DFT results

formula	symmetry	functional	theoretical band gap Eg [eV]	observed
CdCN2 (cadmium cyanamide)	R-3m	hybrid DFT (HSE06)	3.64	-
tetragonal barium cyanamide	-	hybrid DFT (HSE06)	3.82	-
ordered Ga0.5Al0.5Sb	I-42d	DD-r2SCANH with spin-orbit coupling	1.24	-
Sr16Ca7HfGeW7O48	P1	r2SCANh	4.07	-
6H-silicon carbide	P63mc	DD-r2SCANH	3.27	band gap = 3.0 eV (6H, 298 K)
Ag2TeO3 (silver tellurite)	P21/c	hybrid DFT (HSE06)	3.12	-
AlCe4Si3O16	P-4m2	hybrid DFT (HSE06)	0.00	-
Li4NiHfO6	C2	DFT (r2SCAN)	1.68	-